Calculated properties

crystal & symmetry & case & theory & result \\
\hline
NiVO4 & Imma & Mo substituting for V, 1 in 6 & r2SCAN meta-GGA & unit cell dimension a 5.758 Å; unit cell dimension b 6.130 Å; lattice parameter c 6.753 Å; average distance from the dopant site to its 6 nearest neighbors 1.937 Å; relative change in volume per atom 1.695 % \\
Mg$_{3}$Ag$_{2}$Ga$_{9}$ & Immm, orthorhombic & Li replacing Ag ($\mathrm{Li_{Ag}}$), Li doping level: 16.7% & r2SCAN meta-GGA & unit cell dimension a 4.183 Å; unit cell dimension b 9.775 Å; lattice parameter c 12.29 Å; average distance from the dopant site to its 11 nearest neighbors 2.834 Å; relative change in volume per atom -0.385 % \\
AlB2-type ZrB$_{2}$ & - & W replacing Zr ($\mathrm{W_{Zr}}$), on 1 of 8 sublattice sites & r2SCAN meta-GGA & unit cell dimension a 3.147 Å; lattice parameter c 3.513 Å; average distance from the dopant site to its 12 nearest neighbors 2.500 Å; relative change in volume per atom -2.376 % \\
Sc$_{2}$Ti$_{2}$CBi$_{2}$ & - & film, in (001) orientation,, thickness t ≈ 15 Å (ordered-cell indices) & GGA-PBEsol & unit cell dimension a 4.230 Å; mean nearest-neighbour distance 2.396 Å; thickness between the outermost atoms 11.95 Å \\
Ru$_{3}$Ir & P3m1, trigonal & - & r2SCAN meta-GGA & unit cell dimension a 2.716 Å; lattice parameter c 25.80 Å \\
Zr$_{5}$Pt$_{3}$ & P$\bar{4}$m2, tetragonal & - & r2SCAN meta-GGA & unit cell dimension a 5.341 Å; lattice parameter c 5.357 Å; mass density 11.31 g/cm3; mean nearest-neighbour distance 2.733 Å; average distance d$_{avg}$ from Pt to the 2 nearest atoms 2.839 Å \\
Mo4Ni3 & Cmmm & Fe substituting for Mo (15-fold site), 1 in 16 & r2SCAN meta-GGA & unit cell dimension a 4.741 Å; unit cell dimension b 8.150 Å; lattice parameter c 4.791 Å; average distance from the dopant site to its 15 nearest neighbors 2.818 Å; relative change in volume per atom -0.327 % \\
LaNiO3 & R-3c & V substituting for Ni, 25% V & r2SCAN meta-GGA & unit cell dimension a 5.521 Å; lattice parameter c 13.24 Å; average distance from the dopant site to its 6 nearest neighbors 1.878 Å; relative change in volume per atom 3.386 % \\
WRh$_{3}$ & P6$_{3}$/mmc, hexagonal & Au replacing W ($\mathrm{Au_{W}}$), on 1 of 6 sublattice sites & r2SCAN meta-GGA & unit cell dimension a 5.470 Å; lattice parameter c 4.369 Å; average distance from the dopant site to its 12 nearest neighbors 2.759 Å; relative change in volume per atom 0.791 % \\
Sc$_{3}$Ru$_{2}$In$_{3}$ & P$\bar{6}$2m, hexagonal & - & r2SCAN meta-GGA & unit cell dimension a 7.440 Å; lattice parameter c 3.282 Å \\
Mg$_{4}$Pd$_{3}$ & R$\bar{3}$, rhombohedral & Ag replacing Pd ($\mathrm{Ag_{Pd}}$), on 1 of 12 sublattice sites & r2SCAN meta-GGA & unit cell dimension a 12.02 Å; lattice parameter c 5.556 Å; average distance from the dopant site to its 14 nearest neighbors 2.988 Å; relative change in volume per atom 1.033 % \\
orthorhombic Cu2GeSe3 & Imm2 & Pd substituting for Cu, 1 in 10 & r2SCAN meta-GGA & unit cell dimension a 3.969 Å; unit cell dimension b 11.77 Å; lattice parameter c 5.586 Å; average distance from the dopant site to its 4 nearest neighbors 2.472 Å; relative change in volume per atom 0.807 % \\